Calculated properties

Compound; Symmetry; Method; Remark; Result
Pd8Ga2P; P4/mmm; DFT-r2SCAN; -; Fermi-level density of states 0.29 per eV per atom
Sc4CoRhCu2; R-3m; DFT-r2SCAN; -; formation energy per atom -0.46 eV per atom
Ba2PdAu6Si; R-3m; DFT-r2SCAN; -; "magnitude of the Pd quadrupole coupling constant 94.4 MHz; highest zero-field quadrupole resonance frequency of the Pd nuclei 28.3 MHz; Vzz(Si) 2.07 ×10²¹ V/m²; silicon electric field gradient (EFG) asymmetry parameter 0.00"
Hf5S8; R-3m; DFT-r2SCAN; -; "absorption cross section per unit volume of a small sphere in water from 400 to 700 nm 17 μm²/μm³; absorption cross section per unit volume of a small sphere in water from 700 to 1350 nm 14 μm²/μm³"
CaZn; Pnma; DFT-r2SCAN; -; "450 nm reflectance 67 %; 550 nm reflectance 73 %; 633 nm reflectance 74 %; 650 nm reflectance 75 %"
YScIn2Te4; P2/m; r2SCAN+rVV10; -; "threshold photon energy ħω_ib for interband absorption 1.18 eV; fraction of incident sunlight absorbed by an opaque specimen 62 %; daylight transmission at 10 nm thickness 32 %; bandwidth of hyperbolic dispersion 0.00 eV; average interband ε₂ between 800 and 2500 nm 1.0"
BaLaAl2Ge; Cmcm; DFT-r2SCAN; -; "average Bader volume of Ba 31.8 Å3; average Bader volume of La 25.4 Å3; average Bader volume of Al 22.8 Å3; average Bader volume of Ge 39.1 Å3"
ZrTi3; Pmmn; DFT-r2SCAN; metallic, and in good metals electrons carry most of the heat; "K/μ 2.44; longitudinal sound velocity 5.71 km/s; transverse sound velocity 2.94 km/s; average sound velocity 3.29 km/s; Debye temperature TD 368 K; theoretical minimum κL 0.91 W/m·K"
K2NaSnAs2; Ibam; r2SCAN+rVV10; -; "450 nm reflectance 30 %; 550 nm reflectance 25 %; 633 nm reflectance 37 %; 650 nm reflectance 37 %"
TaCo2Zn; Fm-3m; DFT-r2SCAN; -; "mean Bader charge on tantalum atoms 1.11 e; mean Bader charge on cobalt atoms -0.57 e; mean Bader charge on zinc atoms 0.03 e"
Zr3In3Al2; P-62m; DFT-r2SCAN; -; "absorption cross section per unit volume of a small sphere in water from 400 to 700 nm 12 μm²/μm³; absorption cross section per unit volume of a small sphere in water from 700 to 1350 nm 4.4 μm²/μm³"
Ca2MoN3; P-1; DFT-HSE06; -; "calculated smallest valence-to-conduction band separation at the same k-point 1.96 eV; calculated electronic band gap Eg with SOC included 1.86 eV"
MgCuAu4; C2/m; DFT-r2SCAN; -; DOS at the Fermi level (SOC included) 0.29 per eV per atom
Ca3La2Ir2; C2/m; DFT-r2SCAN; -; calculated electronic band gap Eg with SOC included 0.00 eV
Sr2AgCuF8; P-1; DFT-r2SCAN; -; "electron DOS effective mass 15 m_e; effective density of states in the conduction band at 300 K 1.5e+21 per cm³; CB1–CB2 separation within the CBM spin channel 3.51 eV; separation between the spin-up and spin-down conduction band minima 1.09 eV; hole effective mass 19 m_e; effective hole mass for density of states calculations 9.9 m_e"
Ag2PdCl6; Pnnm; DFT-r2SCAN; -; "Vzz(Ag) 2.07 ×10²¹ V/m²; silver electric field gradient (EFG) asymmetry parameter 0.55"